Relaxed structures from a DFT study of Bi on Si's site next to Pt on Si's site in Si (Fd-3m)

They can include metastable forms and reference structures, such as a clean host or a free molecule. Learned potentials proposed many of the starting structures, and made any amorphous part.

A periodic cell (BiPtSi254, net moment 1 μB), relaxed in DD-r2SCAN (8.5% exact exchange):
256
Lattice="-10.8755 10.8755 10.8755 10.8755 -10.8755 10.8755 10.8755 10.8755 -10.8755" pbc="T T T"
Si 9.536 9.538 -9.512
Si 10.887 8.171 -8.151
Si 8.162 10.882 -8.152
Si 9.532 6.814 -6.791
Si 6.799 9.523 -6.794
Si 5.442 5.448 -5.438
Si 10.88 5.451 -5.426
Si 8.159 8.161 -5.434
Si 4.079 4.101 -4.065
Si 9.525 4.081 -4.072
Si 6.798 6.803 -4.075
Si 12.232 6.814 -4.059
Si 9.51 9.521 -4.07
Si 6.773 12.236 -4.094
Si 10.879 2.719 -2.714
Si 8.154 5.434 -2.721
Si 13.593 5.428 -2.731
Si 5.425 8.155 -2.722
Si 10.87 8.18 -2.689
Si 8.12 10.875 -2.742
Si 5.427 13.595 -2.724
Si 2.718 16.301 -2.707
Si 4.077 1.36 -1.362
Si 6.792 4.075 -1.359
Si 12.238 4.078 -1.358
Si 4.068 6.798 -1.356
Si 9.507 6.792 -1.357
Si 14.952 6.781 -1.378
Si 6.78 9.51 -1.364
Si 4.072 12.235 -1.36
Si 9.463 12.215 -1.367
Si 1.358 14.948 -1.352
Si 6.778 14.96 -1.365
Si 9.524 1.361 -1.349
Si 0.007 0.012 -0.003
Si 5.434 0.001 0
Si 10.876 -0.002 0.006
Si 16.312 0.004 0.004
Si 2.709 2.711 -0.003
Si 8.151 2.716 0.001
Si 13.599 2.717 -0.003
Si 5.403 5.408 -0.003
Si 10.87 5.433 -0.002
Si 8.082 8.088 -0.01
Si 13.573 8.132 -0.031
Si 2.712 8.156 0.002
Si 0.003 10.869 -0.005
Si 5.428 10.872 -0.003
Si 2.718 13.594 0.004
Si 8.129 13.595 -0.017
Si 0.004 16.319 0.001
Si 5.428 16.32 -0.001
Si 10.668 10.827 0.083
Si 4.076 -1.357 1.361
Si 9.51 -1.359 1.362
Si 14.954 -1.356 1.359
Si 1.363 1.356 1.362
Si 6.792 1.357 1.362
Si 12.236 1.36 1.357
Si 17.677 1.361 1.36
Si -1.347 4.064 1.358
Si 4.058 4.059 1.363
Si 9.51 4.074 1.359
Si 14.961 4.073 1.356
Si 1.358 6.79 1.359
Si 6.746 6.752 1.361
Si 12.232 6.785 1.364
Si 9.394 9.416 1.371
Si -1.351 9.508 1.356
Si 4.07 9.515 1.359
Si 1.358 12.235 1.358
Si 6.784 12.233 1.355
Si -1.352 14.96 1.36
Si 4.073 14.96 1.362
Si 1.361 17.679 1.363
Si 5.434 -2.716 2.722
Si 16.321 -2.709 2.718
Si 2.72 -0.001 2.725
Si 8.15 -0.001 2.723
Si 13.591 0 2.714
Si 0.006 2.711 2.726
Si 5.425 2.708 2.723
Si 10.872 2.716 2.715
Si 16.318 2.718 2.721
Si -2.698 5.417 2.722
Si 2.711 5.43 2.723
Si 8.13 5.413 2.716
Si 13.595 5.425 2.715
Si 0.002 8.15 2.721
Si 5.42 8.146 2.718
Si 10.818 8.102 2.711
Si -2.701 10.875 2.716
Si 2.716 10.878 2.715
Si 8.119 10.854 2.721
Si 0.004 13.601 2.72
Si 5.431 13.595 2.715
Si -2.69 16.341 2.718
Si 2.718 16.322 2.725
Si 4.076 -4.07 4.088
Si 14.957 -4.066 4.08
Si 1.364 -1.352 4.091
Si 6.79 -1.36 4.087
Si 12.234 -1.359 4.072
Si -1.357 1.361 4.089
Si 4.072 1.355 4.091
Si 9.514 1.358 4.077
Si 14.946 1.36 4.07
Si -4.071 4.073 4.083
Si 1.357 4.073 4.089
Si 6.783 4.064 4.082
Si 12.231 4.072 4.076
Si -1.353 6.788 4.084
Si 4.068 6.792 4.081
Si 9.481 6.759 4.088
Si 14.954 6.783 4.072
Si -4.059 9.516 4.074
Si 1.359 9.522 4.072
Si 6.77 9.507 4.086
Si -1.351 12.238 4.079
Si 4.073 12.236 4.075
Si -4.035 14.989 4.09
Si 1.36 14.963 4.084
Si 12.102 9.382 4.191
Si 8.16 -2.726 5.431
Si 13.592 -2.715 5.434
Si 10.879 0 5.43
Si 16.299 0.001 5.427
Si 8.154 2.716 5.438
Si 13.591 2.716 5.434
Si -5.435 5.433 5.439
Si 5.433 5.435 5.439
Si 10.872 5.426 5.439
Si -2.712 8.152 5.441
Si 2.716 8.167 5.429
Si 8.144 8.153 5.438
Si 0.003 10.877 5.438
Si 5.425 10.877 5.44
Si -2.702 13.599 5.442
Si 2.716 13.593 5.434
Si 2.72 -2.707 5.457
Si 0.002 0.004 5.453
Si 5.429 -0.001 5.455
Si -2.714 2.719 5.451
Si 2.716 2.716 5.453
Si 0 5.431 5.451
Si 13.602 8.118 5.464
Si -5.39 10.867 5.47
Si 10.832 10.882 5.455
Si 6.797 -4.079 6.793
Si 12.233 -4.098 6.769
Si 9.524 -1.365 6.783
Si 14.947 -1.358 6.795
Si 4.061 -1.341 6.833
Si 1.354 1.366 6.821
Si 6.798 1.361 6.801
Si 12.233 1.357 6.795
Si -1.349 4.067 6.823
Si 4.077 4.083 6.803
Si 9.517 4.072 6.799
Si 14.947 4.077 6.794
Si -4.077 6.796 6.797
Si 1.36 6.816 6.784
Si 6.791 6.795 6.8
Si 12.23 6.774 6.815
Si -1.356 9.519 6.798
Si 4.072 9.52 6.799
Si 9.49 9.514 6.813
Si -4.049 12.241 6.82
Si 1.36 12.236 6.799
Si 6.804 12.236 6.779
Si 4.08 14.949 6.787
Si 8.163 -5.444 8.14
Si 10.878 -2.733 8.138
Si 8.174 -0.001 8.139
Si 2.72 5.466 8.137
Si 5.443 13.593 8.145
Si 13.587 -5.428 8.16
Si 5.438 -2.717 8.156
Si 2.7 0.024 8.21
Si 13.591 0 8.156
Si 0.007 2.711 8.203
Si 5.442 2.726 8.164
Si 10.877 2.716 8.158
Si -2.72 5.437 8.161
Si 8.165 5.442 8.153
Si -5.438 8.157 8.154
Si 0 8.161 8.155
Si 5.438 8.166 8.155
Si 10.876 8.16 8.154
Si -2.703 10.875 8.172
Si 2.716 10.877 8.16
Si 8.143 10.882 8.163
Si -5.439 13.594 8.154
Si 6.803 -6.8 9.506
Si 12.232 -6.801 9.509
Si 9.521 -4.087 9.504
Si 6.822 -1.36 9.494
Si 12.233 -1.369 9.506
Si 9.52 1.355 9.515
Si 1.387 4.113 9.514
Si 6.811 4.089 9.514
Si -6.803 6.802 9.515
Si -1.362 6.805 9.514
Si 4.085 6.808 9.513
Si 9.521 6.804 9.517
Si -4.081 9.519 9.516
Si 1.358 9.518 9.518
Si 6.794 9.524 9.521
Si 4.084 12.236 9.511
Si 1.313 -1.306 9.586
Si 4.066 1.405 9.551
Si 5.476 0.02 10.838
Si 8.159 -8.157 10.872
Si 5.441 -5.442 10.869
Si 10.876 -5.443 10.872
Si 8.166 -2.724 10.868
Si 8.167 2.724 10.872
Si 2.824 2.902 10.919
Si 0.002 5.448 10.862
Si 5.513 5.511 10.865
Si -8.159 8.162 10.875
Si -2.723 8.16 10.874
Si 2.722 8.16 10.874
Si 8.188 8.192 10.873
Pt 1.221 1.523 11.849
Si 4.228 -1.501 12.103
Si 6.831 -4.11 12.227
Si 6.817 1.361 12.239
Si -1.375 4.083 12.197
Si 4.189 4.191 12.24
Si -4.086 6.802 12.232
Si 1.36 6.8 12.23
Si 6.846 6.849 12.237
Si 0.005 2.661 13.449
Bi 2.672 0.066 13.521
Si 5.489 -2.766 13.605
Si 5.502 2.776 13.588
Si -2.724 5.438 13.581
Si 2.736 5.453 13.587
Si 0 8.156 13.589
Si -1.345 1.347 14.89
Si 1.362 4.028 14.866
Si -4.076 4.076 14.943
Si -1.358 6.788 14.94
Si 4.228 1.495 15.075
Si -2.704 2.708 16.28
Si 2.711 2.757 16.327
Si -5.435 5.436 16.308
Si 0.011 5.404 16.265
Si -1.353 4.069 17.645
Si 4.076 -1.355 17.671
Si 1.362 1.356 17.661
Si 2.717 0.002 19.029
Si -0.001 2.718 19.019
Si 1.358 -1.356 20.389
Si -1.358 1.362 20.385

A periodic cell (BiPtSi254, charge +1), relaxed in r2SCAN:
256
Lattice="-10.8885 10.8885 10.8885 10.8885 -10.8885 10.8885 10.8885 10.8885 -10.8885" pbc="T T T"
Si 10.89 8.17 -8.167
Si 9.533 6.814 -6.802
Si 6.805 9.528 -6.805
Si 9.528 12.246 -6.809
Si 8.16 13.606 -5.455
Si 5.444 5.45 -5.444
Si 10.889 5.457 -5.434
Si 8.168 8.169 -5.442
Si 5.451 16.315 -5.436
Si 4.085 4.103 -4.067
Si 9.532 4.09 -4.078
Si 6.807 6.81 -4.08
Si 12.253 6.821 -4.069
Si 4.082 9.528 -4.082
Si 9.528 9.535 -4.08
Si 6.783 12.253 -4.105
Si 8.132 10.89 -2.755
Si 5.448 2.725 -2.716
Si 10.891 2.723 -2.72
Si 13.61 5.432 -2.734
Si 2.722 5.455 -2.712
Si 8.169 5.451 -2.719
Si 5.445 8.169 -2.72
Si 10.888 8.191 -2.699
Si 5.433 13.606 -2.727
Si 2.724 16.293 -2.682
Si 4.085 1.367 -1.356
Si 1.363 4.083 -1.362
Si 6.809 4.09 -1.356
Si 12.251 4.083 -1.361
Si 4.085 6.814 -1.355
Si 9.534 6.814 -1.354
Si 14.974 6.786 -1.382
Si 6.807 9.535 -1.36
Si 4.078 12.246 -1.36
Si 9.465 12.291 -1.421
Si 6.778 14.986 -1.375
Si 4.075 17.692 -1.352
Si 1.355 20.412 -1.356
Si 9.55 1.366 -1.337
Si 1.356 14.947 -1.336
Si 5.442 0.005 0.004
Si 10.901 0 0.014
Si 16.329 0.001 0.002
Si 2.724 2.727 0.001
Si 8.168 2.723 0.003
Si 13.613 2.721 -0.005
Si 0.003 5.441 -0.001
Si 10.89 5.443 0.002
Si 5.453 5.456 0.001
Si 13.605 8.14 -0.021
Si 2.721 8.169 0.002
Si 8.188 8.191 0
Si 5.44 10.888 0
Si 2.722 13.596 0.014
Si 8.129 13.632 -0.02
Si -0.002 16.33 0.003
Si 5.432 16.338 0.005
Si 2.717 19.056 0.004
Si 4.075 -1.354 1.36
Si 9.527 -1.357 1.365
Si 14.97 -1.36 1.362
Si 1.367 1.354 1.36
Si 6.805 1.364 1.363
Si 12.255 1.362 1.368
Si 17.694 1.359 1.359
Si -1.337 4.058 1.356
Si 4.089 4.09 1.362
Si 9.526 4.083 1.364
Si 14.975 4.077 1.356
Si 1.363 6.804 1.359
Si 6.819 6.821 1.366
Si 12.256 6.795 1.368
Si -1.357 9.524 1.356
Si 4.081 9.528 1.362
Si 9.559 9.579 1.369
Si 1.359 12.243 1.368
Si 6.797 12.257 1.354
Si -1.362 14.972 1.364
Si 4.078 14.971 1.365
Si 1.358 17.693 1.363
Si 5.429 -2.707 2.725
Si 10.887 -2.718 2.723
Si 16.331 -2.722 2.722
Si 2.721 0 2.723
Si 8.164 0.002 2.724
Si 13.61 -0.001 2.723
Si 19.053 -0.002 2.72
Si 0.014 2.708 2.723
Si 5.44 2.72 2.722
Si 10.883 2.721 2.725
Si 16.331 2.718 2.718
Si -2.682 5.403 2.725
Si 2.723 5.445 2.72
Si 8.154 5.432 2.723
Si 13.613 5.429 2.725
Si 10.867 8.14 2.717
Si 0.003 8.167 2.718
Si 5.443 8.167 2.722
Si -2.709 10.885 2.725
Si 2.722 10.888 2.722
Si 8.154 10.893 2.718
Si 0 13.615 2.725
Si 5.44 13.611 2.723
Si -2.712 16.344 2.723
Si 2.719 16.334 2.724
Si 4.082 -4.083 4.083
Si 14.972 -4.079 4.084
Si 1.361 -1.36 4.083
Si 6.804 -1.36 4.083
Si 12.25 -1.36 4.083
Si 4.081 1.36 4.083
Si 9.519 1.36 4.09
Si 14.965 1.361 4.078
Si 1.364 4.082 4.079
Si 6.795 4.076 4.086
Si 12.243 4.077 4.087
Si 17.695 4.074 4.076
Si -1.353 6.803 4.076
Si 4.082 6.805 4.083
Si 9.506 6.786 4.086
Si 14.979 6.776 4.091
Si -4.055 9.519 4.091
Si 1.36 9.534 4.077
Si 6.801 9.527 4.084
Si 4.081 12.248 4.082
Si -1.357 12.255 4.086
Si -4.067 14.992 4.086
Si 1.361 14.979 4.09
Si 12.138 9.321 4.289
Si 2.721 -2.721 5.445
Si 8.167 -2.723 5.442
Si 13.61 -2.722 5.444
Si -0.001 -0.001 5.441
Si 5.442 0 5.445
Si 10.89 0.001 5.441
Si 16.32 -0.003 5.432
Si 2.722 2.722 5.441
Si 13.605 2.718 5.444
Si 0.004 5.45 5.434
Si 5.441 5.442 5.446
Si 2.724 8.18 5.431
Si 8.16 8.166 5.444
Si 0.003 10.893 5.443
Si 5.443 10.889 5.443
Si -2.717 13.614 5.449
Si 2.721 13.608 5.441
Si 8.153 2.721 5.455
Si 10.884 5.437 5.45
Si 13.637 8.072 5.537
Si -2.706 8.159 5.452
Si -5.354 10.862 5.535
Si 10.867 10.895 5.467
Si 6.807 -4.086 6.801
Si 12.253 -4.097 6.789
Si 4.083 -1.362 6.802
Si 9.533 -1.364 6.796
Si 1.353 1.368 6.799
Si 6.788 1.357 6.82
Si 12.246 1.359 6.806
Si -1.376 4.097 6.78
Si 4.075 4.083 6.807
Si 9.519 4.077 6.811
Si 14.964 4.074 6.807
Si -4.085 6.807 6.804
Si 1.357 6.829 6.782
Si 6.8 6.802 6.808
Si -6.799 9.519 6.834
Si -1.353 9.535 6.807
Si 4.082 9.528 6.805
Si 9.507 9.525 6.822
Si 6.819 12.245 6.788
Si 1.363 12.252 6.806
Si 4.085 14.965 6.796
Si 12.244 6.744 6.866
Si -4.025 12.254 6.864
Si -0.021 2.743 8.131
Si 2.721 5.481 8.13
Si 8.169 -5.448 8.159
Si 5.444 -2.723 8.161
Si 10.889 -2.732 8.154
Si 2.717 0.005 8.156
Si 8.177 -0.001 8.155
Si 13.608 -0.002 8.165
Si 5.418 2.722 8.189
Si 10.886 2.719 8.169
Si -2.727 5.449 8.162
Si 8.159 5.441 8.17
Si -5.438 8.159 8.183
Si 0.004 8.178 8.16
Si 5.441 8.165 8.168
Si 10.884 8.161 8.172
Si -8.164 10.886 8.18
Si -2.685 10.886 8.205
Si 2.723 10.891 8.165
Si 8.155 10.888 8.177
Si 5.454 13.609 8.154
Si 6.81 -6.811 9.52
Si 9.532 -4.088 9.52
Si 6.822 -1.364 9.507
Si 12.25 -1.368 9.52
Si 9.526 1.358 9.528
Si 6.795 4.076 9.535
Si 1.318 4.15 9.463
Si -1.377 6.833 9.513
Si 4.075 6.804 9.528
Si 9.52 6.8 9.532
Si -4.083 9.535 9.536
Si 1.364 9.532 9.528
Si 6.796 9.525 9.534
Si 4.089 12.249 9.52
Si 9.527 12.247 9.527
Si 1.368 -1.309 9.562
Si 4.028 1.355 9.562
Si -0.054 0.131 10.837
Si 2.587 2.782 10.832
Si 8.169 -8.17 10.887
Si 5.45 -5.452 10.885
Si 8.172 -2.728 10.885
Si 5.468 0.005 10.868
Si 10.889 -0.003 10.884
Si 8.166 2.72 10.891
Si 5.419 5.423 10.888
Si -0.022 5.482 10.868
Si -2.729 8.178 10.893
Si 2.722 8.171 10.888
Si 8.153 8.156 10.89
Si 10.883 10.885 10.89
Si 4.292 -1.571 12.137
Si 6.866 -4.145 12.244
Pt 1.308 1.419 12.201
Si -1.431 4.153 12.208
Si -4.109 6.831 12.246
Si 1.353 6.814 12.242
Si 6.814 1.354 12.257
Si 4.029 4.052 12.257
Si 6.788 6.792 12.254
Si 9.52 9.521 12.25
Si -0.062 2.785 13.475
Si 5.539 -2.818 13.638
Si 5.467 2.742 13.605
Si -2.762 5.483 13.61
Si 2.717 5.457 13.606
Bi 2.816 -0.103 13.7
Si -1.329 1.356 14.917
Si 1.366 4.052 14.918
Si -4.083 4.083 14.964
Si -1.362 6.805 14.965
Si 4.284 1.47 15.173
Si -2.701 2.723 16.307
Si -5.444 5.442 16.331
Si -0.002 5.423 16.307
Si 2.715 2.742 16.355
Si 1.367 1.354 17.702
Si -1.355 4.076 17.684
Si 0.001 2.72 19.055

A periodic cell (BiPtSi254, net moment 1 μB), relaxed in r2SCAN:
256
Lattice="-10.8885 10.8885 10.8885 10.8885 -10.8885 10.8885 10.8885 10.8885 -10.8885" pbc="T T T"
Si 9.547 9.549 -9.523
Si 10.9 8.181 -8.161
Si 8.171 10.894 -8.162
Si 9.544 6.823 -6.799
Si 6.807 9.534 -6.802
Si 5.448 5.454 -5.445
Si 10.893 5.457 -5.433
Si 8.169 8.171 -5.441
Si 4.084 4.106 -4.07
Si 9.536 4.086 -4.077
Si 6.806 6.811 -4.08
Si 12.246 6.822 -4.064
Si 9.522 9.532 -4.075
Si 6.78 12.25 -4.1
Si 10.892 2.722 -2.717
Si 8.164 5.44 -2.724
Si 13.609 5.434 -2.735
Si 5.432 8.165 -2.725
Si 10.883 8.189 -2.692
Si 8.129 10.888 -2.746
Si 5.433 13.611 -2.728
Si 2.721 16.32 -2.71
Si 4.082 1.362 -1.363
Si 9.535 1.363 -1.35
Si 6.8 4.08 -1.36
Si 12.253 4.082 -1.36
Si 4.073 6.807 -1.358
Si 9.518 6.8 -1.359
Si 14.969 6.789 -1.38
Si 6.789 9.521 -1.366
Si 4.077 12.25 -1.362
Si 9.474 12.23 -1.37
Si 1.359 14.966 -1.354
Si 6.786 14.977 -1.367
Si 0.007 0.012 -0.003
Si 5.441 0 0
Si 10.89 -0.002 0.006
Si 16.331 0.004 0.004
Si 2.712 2.714 -0.003
Si 8.161 2.719 0.001
Si 13.615 2.721 -0.003
Si 5.41 5.415 -0.003
Si 10.883 5.44 -0.002
Si 8.092 8.098 -0.009
Si 13.59 8.141 -0.032
Si 2.716 8.165 0.002
Si 0.003 10.883 -0.005
Si 5.434 10.885 -0.003
Si 2.721 13.61 0.004
Si 8.138 13.611 -0.017
Si 0.004 16.338 0.001
Si 5.435 16.339 -0.002
Si 10.684 10.843 0.079
Si 4.081 -1.359 1.363
Si 9.522 -1.361 1.363
Si 14.972 -1.358 1.361
Si 1.365 1.358 1.364
Si 6.8 1.359 1.364
Si 12.251 1.361 1.359
Si 17.698 1.362 1.361
Si -1.348 4.069 1.36
Si 4.063 4.064 1.365
Si 9.522 4.079 1.361
Si 14.979 4.078 1.358
Si 1.359 6.799 1.361
Si 6.754 6.761 1.363
Si 12.247 6.794 1.366
Si 9.408 9.43 1.371
Si -1.353 9.519 1.358
Si 4.075 9.526 1.361
Si 1.36 12.25 1.36
Si 6.792 12.248 1.357
Si -1.354 14.978 1.362
Si 4.078 14.978 1.364
Si 1.362 17.701 1.364
Si 5.44 -2.719 2.725
Si 16.341 -2.712 2.722
Si 2.723 -0.001 2.728
Si 8.16 -0.002 2.726
Si 13.608 0 2.717
Si 0.006 2.714 2.729
Si 5.432 2.711 2.726
Si 10.885 2.719 2.718
Si 16.338 2.721 2.724
Si -2.701 5.423 2.726
Si 2.714 5.436 2.727
Si 8.139 5.42 2.719
Si 13.611 5.432 2.718
Si 10.83 8.112 2.714
Si 0.002 8.16 2.725
Si 5.427 8.156 2.722
Si -2.704 10.888 2.719
Si 2.719 10.891 2.718
Si 8.129 10.867 2.724
Si 0.004 13.617 2.723
Si 5.438 13.611 2.719
Si 2.721 16.341 2.728
Si -2.693 16.361 2.721
Si 4.081 -4.075 4.093
Si 14.975 -4.072 4.084
Si 1.365 -1.353 4.096
Si 6.799 -1.361 4.091
Si 12.249 -1.361 4.076
Si -1.359 1.362 4.093
Si 4.077 1.357 4.095
Si 9.525 1.359 4.081
Si 14.964 1.361 4.074
Si -4.076 4.078 4.088
Si 1.359 4.078 4.094
Si 6.791 4.068 4.087
Si 12.246 4.078 4.081
Si -1.355 6.797 4.088
Si 4.073 6.8 4.086
Si 9.492 6.767 4.092
Si 14.972 6.792 4.077
Si -4.063 9.527 4.079
Si 1.36 9.533 4.077
Si 6.778 9.518 4.091
Si -1.352 12.253 4.084
Si 4.078 12.251 4.08
Si -4.039 15.008 4.094
Si 1.361 14.981 4.089
Si 12.114 9.393 4.198
Si 8.169 -2.729 5.437
Si 13.609 -2.719 5.441
Si 10.892 0 5.436
Si 16.318 0.001 5.433
Si 8.165 2.719 5.444
Si 13.607 2.72 5.441
Si -5.441 5.44 5.446
Si 5.44 5.441 5.446
Si 10.885 5.433 5.445
Si -2.715 8.162 5.447
Si 2.719 8.177 5.436
Si 8.153 8.163 5.444
Si 0.003 10.89 5.444
Si 5.431 10.89 5.447
Si -2.706 13.615 5.449
Si 2.72 13.609 5.441
Si 2.723 -2.711 5.463
Si 0.001 0.004 5.459
Si 5.436 -0.001 5.461
Si -2.718 2.722 5.457
Si 2.719 2.72 5.459
Si 0 5.438 5.458
Si 13.618 8.128 5.47
Si -5.395 10.88 5.477
Si 10.844 10.895 5.462
Si 6.805 -4.084 6.801
Si 12.248 -4.102 6.778
Si 9.536 -1.367 6.791
Si 14.965 -1.36 6.802
Si 4.067 -1.343 6.84
Si 1.355 1.367 6.828
Si 6.807 1.363 6.808
Si 12.248 1.359 6.803
Si -1.351 4.072 6.831
Si 4.082 4.087 6.812
Si 9.528 4.077 6.807
Si 14.965 4.082 6.802
Si -4.082 6.804 6.805
Si 1.362 6.824 6.792
Si 6.8 6.803 6.809
Si 12.244 6.782 6.823
Si -1.357 9.53 6.806
Si 4.077 9.531 6.807
Si 9.501 9.525 6.822
Si -4.053 12.255 6.829
Si 1.362 12.251 6.807
Si 6.81 12.25 6.789
Si 4.085 14.967 6.795
Si 10.891 -2.735 8.148
Si 8.184 -0.001 8.148
Si 2.723 5.472 8.147
Si 8.172 -5.451 8.15
Si 13.603 -5.434 8.171
Si 5.444 -2.72 8.166
Si 2.704 0.024 8.219
Si 13.607 -0.001 8.165
Si 0.006 2.714 8.211
Si 5.45 2.729 8.173
Si 10.891 2.719 8.168
Si -2.723 5.443 8.171
Si 8.176 5.448 8.162
Si -5.444 8.167 8.164
Si 0 8.17 8.165
Si 5.444 8.175 8.165
Si 10.889 8.169 8.164
Si -2.705 10.887 8.182
Si 2.719 10.89 8.17
Si 8.152 10.895 8.173
Si -5.446 13.611 8.164
Si 5.449 13.61 8.156
Si 6.811 -6.808 9.517
Si 12.247 -6.809 9.521
Si 9.532 -4.092 9.516
Si 6.832 -1.361 9.504
Si 12.248 -1.371 9.518
Si 9.532 1.357 9.526
Si 1.388 4.117 9.526
Si 6.819 4.093 9.526
Si -6.811 6.81 9.526
Si -1.363 6.813 9.526
Si 4.09 6.816 9.524
Si 9.533 6.812 9.528
Si -4.086 9.53 9.527
Si 1.36 9.529 9.53
Si 6.802 9.535 9.533
Si 4.088 12.25 9.523
Si 1.316 -1.308 9.596
Si 4.073 1.405 9.56
Si 8.169 -8.166 10.886
Si 5.447 -5.448 10.882
Si 10.889 -5.45 10.885
Si 8.176 -2.727 10.881
Si 5.484 0.019 10.851
Si 8.177 2.727 10.885
Si 2.829 2.901 10.927
Si 0.002 5.454 10.876
Si 5.52 5.517 10.879
Si -8.168 8.172 10.888
Si -2.727 8.169 10.887
Si 2.725 8.169 10.887
Si 8.197 8.202 10.886
Pt 1.217 1.533 11.865
Si 4.236 -1.505 12.116
Si 6.84 -4.116 12.241
Si -1.379 4.089 12.213
Si -4.091 6.811 12.246
Si 1.362 6.808 12.245
Si 6.825 1.363 12.253
Si 4.193 4.193 12.253
Si 6.854 6.856 12.251
Bi 2.674 0.07 13.533
Si 0 2.667 13.472
Si 5.496 -2.769 13.621
Si 5.509 2.779 13.604
Si -2.729 5.446 13.598
Si 2.739 5.458 13.603
Si 0 8.165 13.605
Si -1.35 1.349 14.911
Si 1.363 4.033 14.886
Si -4.082 4.081 14.961
Si -1.36 6.796 14.958
Si 4.235 1.499 15.096
Si -2.71 2.712 16.302
Si 2.715 2.761 16.347
Si -5.442 5.443 16.328
Si 0.011 5.412 16.286
Si 4.081 -1.357 17.692
Si 1.363 1.357 17.683
Si -1.355 4.074 17.667
Si -0.001 2.721 19.042
Si 2.721 0.002 19.052
Si 1.36 -1.357 20.414
Si -1.36 1.364 20.41
